According to r2SCAN+rVV10, one H2 molecule in amorphous Si3N4 (at one cell's lowest site, centred 2.39 Å from the nearest atom of the undisturbed glass, closest contact H to N 2.24 Å, at rest) (remark: a learned potential made the glass; for the intact gas, which may also react with the glass) has a net charge of the molecule from Bader analysis of -0.03 e, a bond length of the molecule of 0.744 Å, a largest shift in position of a host atom of 0.07 Å and a strain energy of the glass network of 0.03 eV.
At the r2SCAN+rVV10//rev-vdW-DF2 level, surface decomposition of WO2I2* to WO2I* + I* on the Si termination of tetragonal-phase WSi2(112) (remark: this method puts whole depositions too far uphill; the surface itself rearranges) shows a reaction energy at infinite separation of the adsorbed species of -1.20 eV.
According to r2SCAN, a Zn atom (bonded to 5 O; to 4 O without the defect; 3.02 Å from the defect) at an O vacancy (charge +2; the missing O was bonded to 2 In and 2 Zn; nearest metals Zn at 2.0 Å, Zn at 2.4 Å, In at 2.4 Å, In at 2.7 Å and Zn at 3.0 Å) in amorphous phase of In-Ga-Zn-O with 5:1:6 cation stoichiometry (remark: not checked against measurements; a learned potential made the glass; without the cell's charged background, about 0.2 eV higher per unit of positive charge; with the core hole its sign may differ) has an initial-state Zn 1s core-level binding energy shift relative to the Zn average in the defect-free film of -0.07 eV and an initial-state ΔBE(Zn 1s) vs. the same atom without the defect of -0.06 eV.
At the transition-state theory on rev-vdW-DF2//r2SCAN+rVV10 level, the etch step (*CH2)(*O)2SiF + HCl(g) → (*CH2)(*O)SiClF + *OH (HCl breaking the Si-O back bond; CH2 in place of one of the site's O neighbours) on α-cristobalite SiO2 cut along the (101) plane and hydroxylated to 4.9 Q³ Si–OH groups per nm² (1.63 nm² cell) (remark: r2SCAN+rVV10 missed its lab check on barriers) shows a log10 of the rate of passage through the TS in s⁻¹ per free site from the gas-phase reactant at 1 Torr and 25 °C of -17.7, a log10 of the rate of passage through the TS in s⁻¹ per free site from the gas-phase reactant at 1 Torr and 250 °C of -9.1, a log10 of the rate of passage through the TS in s⁻¹ per free site from the gas-phase reactant at 1 Torr and 600 °C of -4.5, a log10 k (k in s⁻¹, reaction from the adsorbed state, 25 °C) of -12.6, a log10 k (k in s⁻¹, reaction from the adsorbed state, 250 °C) of -2.0 and a log10 k (k in s⁻¹, reaction from the adsorbed state, 600 °C) of 3.7.
According to r2SCAN, an O atom (bonded to 2 In and 2 Zn at 1.98 to 2.17 Å) in amorphous InZnO_x (In/Zn = 5/1) (defect-free, quenched sample 1) (remark: such values missed their lab check; a learned potential made the glass) has a ¹⁷O quadrupolar coupling constant C_Q of -2.27 MHz and an EFG asymmetry parameter η of 0.84.
According to r2SCAN+rVV10, initially bare diamond(100), with symmetric dimers (2×1), after adsorbing 23.7 H per nm² (1.01 nm² cell) (remark: a rebuilt layer, which a real surface needn't reach; r2SCAN+rVV10's magnetism here may be an artefact; this method missed its lab check on level shifts) has an E_VBM − E_vac of the slab of -4.16 eV and a LUMO energy of the slab with respect to the vacuum level of -0.49 eV.
At the transition-state theory on ωB97M-V//PBE0-D3(BJ) level, the gas-phase reaction GaMe2(OiPr) + NH3 → GaMe2(NH2) + iPrOH (remark: not checked against measurements; the saddle lies below the separated products; the reactants first form a complex; the barrier from the reactants' complex may be much higher) shows a common logarithm of the pseudo-unimolecular rate constant in s⁻¹ at 200 °C with the co-reactant at 100 Pa of 3.3, a common logarithm of the pseudo-unimolecular rate constant in s⁻¹ at 300 °C with the co-reactant at 100 Pa of 3.1 and a common logarithm of the pseudo-unimolecular rate constant in s⁻¹ at 400 °C with the co-reactant at 100 Pa of 3.0.
According to HSE06 on r2SCAN geometries, an O atom (bonded to 1 In and 3 Zn; 2.57 Å from the defect) at an O vacancy (charge 0; the missing O was bonded to 2 In and 1 Zn; nearest metals Zn at 1.7 Å, In at 1.9 Å, In at 2.4 Å, Zn at 2.9 Å and Zn at 3.1 Å) in melt-quenched amorphous InGaZnO4 (quench rate 270 K/ps) (remark: such values missed their lab check; a learned potential made the glass) has a ¹⁷O quadrupolar coupling constant C_Q of -2.90 MHz.